Compound  Space group  Case  Functional  Remark  Result
ScS  -  slab cut parallel to the (001) plane, about 8 Å thick  DFT (LDA)  -  work function φ 3.01 eV
HfZr₂N₃  P-3m1, #164  neutral Zr on the Hf site, 24-atom cell, from the pure elements  PET-OMat-S (machine-learned potential)  -  E_f 0.02 eV
GeSb₂Se₄  -  isolated sheet  PBE0@PBE  doubtful: the step to a band edge, which was taken from another method's bands, may not hold here  E_vac − E_VBM 5.34 eV
gamma-Ge3N4  Fd-3m  -  DFT-PBEsol  -  calculated max. energy gap near E_F 1.899 eV; calculated E_LUMO − E_HOMO 1.899 eV
Heusler Ni₂MnSn  -  (110) face, 8.6 Å film  DFT (LDA)  -  magnetic moment 1.07 μB per atom
HfZrTi₂N₂  Cmmm, #65  (100) face, 3.5 Å film  DFT-r2SCAN  -  N(E) within ~0.2 eV of E_F 0.762 states/eV per atom
TlW₆O₁₈  P6mm, #183  -  DFT-PBEsol  doubtful  N(E) within ~0.4 eV of E_F 0.078 states/eV per atom
Zn₃AlGaO₆  Pm, #6  -  WC  doubtful: it includes the strain energy of another functional's geometry  mixing enthalpy with respect to R3m Zn₃Ga₂O₆ and R3m Zn₃Al₂O₆ -0.095 meV per atom